Simulation summary

Compound	Symmetry	Case	Functional	Remark	Result
second intermediate in the aqueous cleavage of the Si-Ge bond of SiH2(GeH3)-GeH3 (a cluster model of SiGe) by HF with acetic acid	-	3 further explicit waters, etchant at 1 mol/L, its parts already together, associative path; at this point: with the bond broken and a new group on the center	ωB97M-V/SMD//B3LYP-D4	-	Si-Ge WBO (bond to leaving group) 0.06; IAO net charge q(Si) of the central atom 0.89 e; IAO-derived partial atomic charge on the Ge being displaced -0.31 e; bond order (Wiberg) of the new Si–F linkage 0.56
unsupported (110) nanosheet comprising 6 cationic layers of t-HfO2 (P42/nmc)	-	indexed on a 3.6 × 3.6 × 5.2 Å cell, in-plane lattice relaxed, with areas as cut, bare, held to its symmetry	r2SCAN+rVV10	not checked against measurements; keeps its phase only while its symmetry is held	average nearest-neighbour bond length in cation plane 1 counted inwards from the surface (mean of upper and lower faces) 2.059 Å; average nearest-neighbour bond length in cation plane 2 counted inwards from the surface (mean of upper and lower faces) 2.133 Å; average nearest-neighbour bond length in cation plane 3 counted inwards from the surface (mean of upper and lower faces) 2.143 Å
substitutional P on Ni sites at the (011) twin boundary of MnP-type NiSi	-	one solute atom per 0.66 nm²	r²SCAN	not checked against measurements	minimum segregation energy over all sites, relative to a substitutional site in bulk NiSi (negative if bound) -0.43 eV
K4Au7Ge2	No. 166	r2SCAN structure	PBEsol + Boltzmann transport with a constant mean free path	the same calculation in r2SCAN missed its lab check	weak-field ordinary Hall coefficient at 295 K with the magnetic field along the a axis -4.07 ×10⁻¹⁰ m³/C; low-field ordinary Hall coeff. (295 K, B ∥ c, n-type negative) -21.4 ×10⁻¹⁰ m³/C; ordinary R_H at 295 K (low-field limit, directional average, negative if electron-like) -9.84 ×10⁻¹⁰ m³/C
InGaZnO4 (amorphous, low density, 4.75 g/cm³)	-	O atom (bonded to 2 In and 1 Zn at 1.89 to 2.10 Å), defect-free, quenched sample 2	r²SCAN	such values missed their lab check; a learned potential made the glass	¹⁷O quadrupole coupling constant (C_Q) 2.97 MHz; asymmetry parameter η of the electric field gradient tensor 0.62
β-Si3N4	-	Fe in an interstitial position (Fe_{i}), net spin 3 μB at charge +1 and 2 μB at charge 0	r²SCAN	-	configuration coordinate displacement ΔQ for the +1/0 transition 0.70 amu^½ Å; max. atomic displacement, +1/0 0.04 Å
OH* dissociation to H* and O* on the W(110) surface	-	-	rev-vdW-DF2	not checked against measurements	ΔE_r (each adsorbed species calculated separately) -1.28 eV
3C-SiC	-	Ta on the Si site (Ta_{Si}), charge +1, no free-carrier scattering, 1e20 defects/cm³	HSE06 (partly with r2SCAN force constants) + T-matrix and Boltzmann transport	the same calculation in r2SCAN missed its lab check on dopants that give free carriers; the defect's scattering is probably a little low; from a small supercell, whose images affect the defect strongly	mode-averaged phonon-defect scattering rate at 2 THz with only the interatomic force constants (IFCs) perturbed 0.17 ns⁻¹; mode-averaged phonon-defect scattering rate at 3 THz with only the interatomic force constants (IFCs) perturbed 0.88 ns⁻¹; mode-averaged phonon-defect scattering rate at 4 THz with only the interatomic force constants (IFCs) perturbed 3.0 ns⁻¹; mode-averaged phonon-defect scattering rate at 6 THz with only the interatomic force constants (IFCs) perturbed 20 ns⁻¹; mode-averaged phonon-defect scattering rate at 8 THz with only the interatomic force constants (IFCs) perturbed 79 ns⁻¹; mode-averaged phonon-defect scattering rate at 12 THz with only the interatomic force constants (IFCs) perturbed 28 ns⁻¹
aniline adsorbed on α-cristobalite SiO2(101) with 4.9 single silanols per nm²	-	coverage 0.61 per nm², intact	HSE06-D3//r2SCAN+rVV10	the same calculation in r2SCAN+rVV10 missed its lab check	electronic adsorption energy ΔE_ads, exothermic negative -0.91 eV
fragmentation of adsorbed CH2CNC into CH2C and CN adspecies on Al-terminated RuAl(100)	-	-	rev-vdW-DF2	this method missed its lab check	forward barrier E_a,fwd, referenced to the adsorbed reactant 1.13 eV
the gas-phase reaction MoCpMe(CO)3 → MoMe(CO)3 + Cp	-	-	PBE0-D3(BJ)	not checked against measurements	BDE_298 398.1 kJ mol⁻¹; entropy of reaction at 298 K and 1 bar 224 J/(mol K)
Mo on S's site beside a vacancy of S across the layer in free-standing monolayer 2H-MoS2	-	-	rev-vdW-DF2	not checked against measurements	formation energy of the uncharged defect relative to body-centred cubic molybdenum and alpha-sulfur 7.99 eV; E_f (q = 0, Mo-rich) 5.32 eV; E_f (q = 0, S-rich) 10.67 eV
(001)-oriented SrTiO3/LaAlO3 perovskite superlattice	-	2 and 2 cation planes in turn, stress-free, space group P4bm	GGA-PBEsol	not checked against measurements; its symmetry isn't settled; a negative frequency is imaginary	lowest optical phonon frequency at q = 0 (40-atom cell, no non-analytic correction) -19 cm-1; max. optical phonon freq. at Γ (40-atom cell, no NAC) 837 cm-1
polar o-ZrO2 with 6.25% of the cations replaced by Gd and 1.56% of the O sites left vacant as compensation	-	clamped to the polar phase's (001) plane at -1% biaxial strain, in its own lowest orientation, one quasi-random Zr30Gd2O63 cell	GGA-PBEsol	not checked against measurements; 4f levels left out	calculated E_gap (counting any defect levels) 3.53 eV
2H-MoSe2	-	As on the Mo site (As_{Mo}), in the growth that favours it most, with chemical potentials relative to the elements of -0.34 eV for As and -2.27 eV for Mo	r2SCAN+rVV10 with HSE06 band edges	not converged with the cell's size; not checked against measurements	E_f(q = +1, E_F = E_VBM) 2.79 eV
TiN(100) (bare) vs. a-Si3N4 (NH2: 4.3 nm⁻², NH: 4.3 nm⁻²)	-	initial uptake of bis(ethylcyclopentadienyl)ruthenium after the inhibitor bis(dimethylamino)dimethylsilane (100 Pa; a layer with a one-molecule gap in each cell wherever it stays), precursor at 10 Pa	transition-state theory on rev-vdW-DF2//r2SCAN+rVV10 (no better than guessing on published processes)	this method missed its lab check on sticking probabilities; first steps on ideal surfaces, not a film's selectivity; one patch of a glass that a learned potential made; the limits are for a further step that takes 1 s or no time; the slab has a lower form; this approach missed its lab check on selectivity; uptake on Si3N4 is rough; uptake on TiN(100) is rough	lower-bound log₁₀ uptake-rate ratio, TiN(100)/Si3N4, at 150 °C 14.8; lower-bound log₁₀ uptake-rate ratio, TiN(100)/Si3N4, at 250 °C 12.1; lower-bound log₁₀ uptake-rate ratio, TiN(100)/Si3N4, at 350 °C 10.2; upper end of the estimated range of log10 of the TiN(100)-to-Si3N4 uptake rate ratio at 150 °C 18.7; upper end of the estimated range of log10 of the TiN(100)-to-Si3N4 uptake rate ratio at 250 °C 15.2; upper end of the estimated range of log10 of the TiN(100)-to-Si3N4 uptake rate ratio at 350 °C 12.9
polar orthorhombic (Pca21) ZrO2 with Sr on 3.12% of the cation sites and compensating vacancies on 1.56% of the O sites	-	(001) film at -2% biaxial strain, one quasi-random Zr31SrO63 cell, uniform polarization reversal through the tetragonal structure	r2SCAN+rVV10	-	mean anion–cation relative displacement 0.541 Å; path-averaged dynamical charge of the anion -2.05 e
clean (001)-oriented C54 TiSi2 surface	-	Al atom (bonded to 3 C, and to Si and 2 Ti of the surface) of intact adsorbed AlMe3, coverage 0.64 per nm²	r2SCAN ΔSCF on r2SCAN+rVV10 geometries	its lab check passed, but had no case like this; the thin slab distorts; the surface is metastable, as it has a lower form; its calibration, in a metal, may not carry over; a bond of the surface opens	Al 2p3/2 core-level binding energy relative to E_F (calibrated against one experimental peak) 73.52 eV
amorphous multicomponent oxide with In, Ga and Zn cations in a mole ratio of 2:1:2	-	O atom (neighbours Ga at 1.87 Å (which has 4 O), Ga at 1.88 Å (4 O), Zn at 2.16 Å (5 O); 1.51 Å from the defect) at an O vacancy (charge +2; the missing O was bonded to 2 In, 1 Ga and 1 Zn; nearest metals Zn at 1.9 Å, Ga at 2.0 Å, In at 2.4 Å, In at 2.6 Å and Ga at 3.3 Å), 1 eV broadening, energy scale calibrated to ZnO's measured peak	LAK with a full core hole on r2SCAN geometries	not checked against measurements; a learned potential made the glass	X-ray absorption cross-section σ at O K-edge peak 1 of 3 1.26 Mb; maximum cross-section σ_max of O K-edge absorption peak 2 of 3 0.54 Mb; peak absorption cross section σ_peak at the oxygen K edge (3rd peak out of 3) 0.52 Mb
gas-phase reaction InMe2(OiPr) → InMe2(OH) + propene	-	-	ωB97M-V//PBE0-D3(BJ)	not checked against measurements	Δ‡H at 298 K (one step) 250.3 kJ mol⁻¹; ΔG‡ (298 K, 1 bar), one step 248 kJ mol⁻¹; ΔG‡ (500 K, 1 bar), one step 247 kJ mol⁻¹; ΔG‡ (700 K, 1 bar), one step 245 kJ mol⁻¹
coherent epitaxial Pt layer on a one-monolayer-thick WS2 sheet	-	-	rev-vdW-DF2	the same calculation in r2SCAN+rVV10 missed its lab check on wetting	ΔE_f (ML 1) per atom vs. unstrained bulk metal, negative for wetting 1.93 eV; ΔE per atom for adding monolayer 2 from unstrained bulk metal 0.27 eV; ΔE per atom for adding monolayer 3 from unstrained bulk metal 0.16 eV; areal energy cost of depositing the first monolayer from the bulk metal (negative if favorable) 3.54 J/m2
splitting of CHCN* into co-products CH* and CN* on the (111) face of nickel	-	-	r2SCAN+rVV10//rev-vdW-DF2	not checked against measurements	ΔE_r (each adsorbed species calculated separately) -0.31 eV
monoclinic Ga2O3	-	Ti on the Ga site (Ti_{Ga}), octahedral Ga site, charge +1, no free-carrier scattering, 1e20 defects/cm³, axes b < c < a	r2SCAN + T-matrix and Boltzmann transport	this method missed its lab check on dopants that give free carriers; the defect's scattering is probably a little low; the change in the bonds probably reaches beyond the atoms calculated	κ_L along a at room temperature 13.8 W/mK; κ_L along b at room temperature 22.1 W/mK; κ_ph (⊥ ab, T = 300 K) 17.8 W/mK
O2 on H-precovered Ru(0001) at one monolayer, H in fcc hollows	-	coverage 0.99 per nm², intact	vdW-DF2	not checked against measurements; at best metastable, as a reacted form is lower in r2SCAN+rVV10; a bond of the surface opens	electronic adsorption energy ΔE_ads, exothermic negative -0.60 eV